DFT results

Q: What does r2SCAN on r2SCAN+rVV10 geometries give for a surface Ta atom (bonded to 10 Ta, and to Si of the adsorbate; level with the adsorbate-free surface's top heavy atom) beside reacted SiHMe3 (split into C3H9Si (on Ta) and H (on Ta)) on bare Ta(110) surface (surface coverage 0.81 nm⁻²) (remark: other products may be lower)?
A: The initial-state Bader charge of Ta (no core hole) is 0.09 e and the final-state Bader charge of Ta, including the core-hole charge is -0.67 e.